Q: What does harmonic transition-state theory on rev-vdW-DF2 give for CH₃ loss from Si(CH₃)(OC(CH₃)(CHC(CH₃)(O)))* on Ni(111) to give SiOC(CH₃)(CHC(CH₃)(O))* and CH₃* (remark: this method missed its lab check on barriers)?
A: The decadic logarithm of the forward rate coefficient in s⁻¹ at 200 °C is -2.3, the decadic logarithm of the forward rate coefficient in s⁻¹ at 300 °C is 0.4, the decadic logarithm of the forward rate coefficient in s⁻¹ at 400 °C is 2.3 and the log₁₀(k_−1/s⁻¹), reverse step, per site with θ = 1 for each reacting adsorbate, T = 300 °C is 5.7.